## Al2 Co2 Mo3 Pt1 (Pm)
r²SCAN results
remark: doubtful: the cells may be in different spin or electronic states, so their differences needn't come from the stated change
N(E) within ~0.4 eV of EF: 0.863 states/eV per atom

## Ge3 Si5 Ti3 Zr1 (P2), point defect Al_Ge (next to 2 Ge, 7 Si, 3 Ti and 2 Zr), 1 in 9
GAM results
N(E) within ~0.4 eV of EF: 0.395 states/eV per atom